| crystal | symmetry | system | theory | result |
|---|---|---|---|---|
| Sr2YNi2GaO7 | Ima2 | - | r²SCAN+U | number of electrons in occupied 4p states per Ga atom 0.8; DOS-weighted average of E − E_VBM over occupied Ga 4p states -4.53 eV; number of electrons in occupied 2p states per O atom 5.2; DOS-weighted average of E − E_VBM over occupied O 2p states -3.10 eV |
| LaMg11Rh | C2/m | - | DFT-r2SCAN | average volume of lanthanum atoms by Bader partitioning 29.1 Å3; average volume of magnesium atoms by Bader partitioning 14.6 Å3; average volume of rhodium atoms by Bader partitioning 74.3 Å3 |
| La4NiSn | P21/m | - | DFT-r2SCAN | calculated electronic band gap 0.00 eV |
| La3Ru2Pd2Ge4 | Immm | - | DFT-r2SCAN | CIE L* 72; redness (a*) -3; CIELAB b* 3; CIE 1976 a,b chroma 4 |
| Cs2Mg(SeO3)2 | R-3m | - | DFT-r2SCAN | effective mass of electrons 2.60 m0 |
| Mo2BC | Cmcm | - | DFT-r2SCAN | number of electrons in occupied 4d states per Mo atom 5.0; occupied Mo 4d band centre relative to EF -4.13 eV; number of electrons in occupied 2p states per B atom 2.4; occupied B 2p band centre relative to EF -5.51 eV; number of electrons in occupied 2p states per C atom 3.2; occupied C 2p band centre relative to EF -5.28 eV |
| trirutile-type NiSb2O6 | - | - | r²SCAN+U | separation of the two highest valence bands in the VBM spin channel 0.00 eV |
| NaY(CO3)2 | C2/c | - | DFT-r2SCAN | hole mass along an axis tilted 12° from [101] 1.9 m0; b-axis hole effective mass 2.0 m0; hole mass along an axis tilted 7° from [10−1] 17 m0 |
| Sc6Si2PSe3 | C2/m | - | DFT-r2SCAN | plasma frequency ωp 3.17 eV; vF,rms 6.09 ×10⁵ m/s; interconnect figure of merit ρλ 30.5 ×10⁻¹⁶ Ω m²; lowest plasma frequency ωp 2.84 eV; largest principal plasma frequency 3.39 eV; product of resistivity and electron mean free path along the most favourable axis 26.4 ×10⁻¹⁶ Ω m² |
| EuMgRh | P-62m | 151Eu Mössbauer effect | DFT-r2SCAN | isomeric shift of Eu referred to EuF3 -3.4 mm/s; Eu Mössbauer quadrupole coupling constant e²qQ -4.27 mm/s; electric field gradient (EFG) Vzz at europium nuclei -3.40 ×10²¹ V/m²; quadrupole asymmetry parameter for europium 0.79 |
| KCrVBr6 | P-31c | - | r²SCAN+U+rVV10 shifted to the HSE06 gap | ordinary-ray index of refraction at a wavelength of 589 nm 1.30; nc(589 nm) 1.83 |
| CaLaMg4 | Imm2 | - | DFT-r2SCAN | unscreened plasma energy of the conduction electrons 3.29 eV; smallest principal Drude plasma energy ħω_p 2.78 eV; lowest plasmon energy 10.03 eV; localised surface plasmon Q factor (−ε1/ε2) for 633 nm light 1.1; solar absorptance of an opaque sample 31 %; luminous transmittance T_lum for a 10 nm thin film 41 % |